Computed values

At the DD-PBE0 on HSE06 geometries level, an O vacancy defect in sapphire (aluminum oxide) (charge -1, spin 1/2, about C1 symmetry, nucleus: Al with 3 O at 1.92 to 2.03 Å, 2.68 Å from the atom with the most spin) (remark: this charge is never the stable one; the isotropic part lacks core polarization) shows an isotropic ²⁷Al hyperfine coupling a of -8.41 MHz and an axial ²⁷Al hyperfine coupling b (A∥ = a + 2b) of 26.2 MHz.
At the HSE06 level, an As-for-Al substitution in wurtzite aluminum nitride (charge +1, spin 1/2, about Cs symmetry, nucleus: Al with 4 N at 1.88 to 1.90 Å, 4.68 Å from the atom with the most spin, mean of 2 alike) (remark: this charge is never the stable one; rough, as it's sensitive to the k-mesh; the isotropic part lacks core polarization) shows an isotropic ²⁷Al hyperfine coupling a of 7.72 MHz and an axial ²⁷Al hyperfine coupling b (A∥ = a + 2b) of 0.33 MHz.